SevenNet-0 (machine-learned potential) run on Ru₉Pt [P6̄m2] finished: atomic volume = 14.2 Å^3/atom
r²SCAN+D3(BJ) run on NbSn2S6 [C2/m], -3% uniaxial strain along [001] finished: atomic volume = 22.0 Å^3/atom
vdW-DF3-opt2 run on ordered InP₀.₅Sb₀.₅ [P4̄m2], at 3 GPa finished: atomic volume = 23.4 Å^3/atom
vdW-DF-C09 run on ZnNbF₆ [Fm3̄m] finished: atomic volume = 15.7 Å^3/atom
HSE06 run on Ba₂Ir₂Al₇Cd [P2/m] finished: atomic volume = 22.1 Å^3/atom
PET-MAD-S 1.6 (machine-learned potential) run on Mg₂Al₆N [Fm3̄m] finished: atomic volume = 15.9 Å^3/atom
optB88-vdW run on TiSnTaS₆ [P3m1] finished: atomic volume = 20.9 Å^3/atom
r²SCAN+D3(BJ) run on PtMo₂Se₄Te₂ [P6̄m2] finished: atomic volume = 22.6 Å^3/atom
BEEF-vdW run on Ga₂GeN [P6₃/mmc], at 12 GPa finished: atomic volume = 13.2 Å^3/atom
r²SCAN run on Ti6NbAl5 [P2/m] finished: atomic volume = 16.3 Å^3/atom
MACE-MPA-0 (machine-learned potential) run on CoPd2NiSi4 [Pm], -1% biaxial strain in the (001) plane finished: atomic volume = 13.2 Å^3/atom
PBEsol run on SnGaSiN3 [Cc] finished: atomic volume = 12.7 Å^3/atom
PBEsol run on Fe7Pt [I4/mmm] finished: atomic volume = 11.8 Å^3/atom
PET-OMat-S (machine-learned potential) run on IrCo4Ni2 [R3m], -3% biaxial strain in the (0001) plane finished: atomic volume = 11.1 Å^3/atom
SevenNet-l3i5 (machine-learned potential) run on SrSbO₃ [C2/m] finished: atomic volume = 14.8 Å^3/atom
rev-vdW-DF2 run on ordered Sn₀.₅Si₀.₅C [Pmm2] finished: atomic volume = 15.0 Å^3/atom
BLYP run on HfCuIn [P6̄2m], +1.5% biaxial strain in the (0001) plane finished: atomic volume = 19.5 Å^3/atom
M06-SX run on HfFe₂Ge [Fm3̄m] finished: atomic volume = 13.0 Å^3/atom
SevenNet-l3i5 (machine-learned potential) run on PbSiO₄ [F4̄3m] finished: atomic volume = 25.1 Å^3/atom
vdW-DF2 run on LaV₂O₆ [C2/m], +1.5% biaxial strain in the (010) plane finished: atomic volume = 16.6 Å^3/atom
PBEsol run on Cd₂Hg₂S₂SeTe [Amm2] finished: atomic volume = 28.2 Å^3/atom
PBEsol run on Ba₃Mn₂FeO₉ [P3m1], -1.5% biaxial strain in the (0001) plane finished: atomic volume = 11.5 Å^3/atom
PET-OMAD-S (machine-learned potential) run on MgZn₅O₆ [C222], -0.8% biaxial strain in the (010) plane finished: atomic volume = 11.8 Å^3/atom
SevenNet-0 (machine-learned potential) run on AgCdPS₄ [I4̄] finished: atomic volume = 25.1 Å^3/atom